Simulation summary

α-Ta3P (110) surface / r²SCAN / E_surf 2.23 J/m²
orthorhombic BiICl2 (021) surface [Cmcm] / r²SCAN+rVV10 / E_surf 0.24 J/m²
monoclinic Cu2GeSb2S6 (010) surface [Cm] / r²SCAN+rVV10 (remark: perhaps lowered by a distortion) / E_surf 0.85 J/m²
orthorhombic Na2ZnSn (100) surface [Cmcm] / r²SCAN / E_surf 0.32 J/m²
hexagonal ScHfFe6 (0001) surface [P-6m2] / r²SCAN / E_surf 2.15 J/m²
cubic Co2FeGa (210) surface [Fm-3m] / r²SCAN / E_surf 2.45 J/m²
Rb3Cu2O5 [Cmcm], (021) surface / r²SCAN / E_surf 0.23 J/m²
orthorhombic ZrMo3B2C2 (110) surface [Amm2] / r²SCAN / E_surf 2.02 J/m²
spinel Ni2GeO4 (310) surface / r²SCAN+U / E_surf 1.95 J/m²
monoclinic CrTcOF5 (11-1) surface [P2/c] / r²SCAN+U (remark: may be polar) / E_surf 1.03 J/m²
MgPt7 [Fm-3m], (331) surface / r²SCAN / E_surf 1.89 J/m²
orthorhombic SrLa3Ni2N4 (100) surface [Amm2] / GGA-PBEsol / E_surf 0.81 J/m²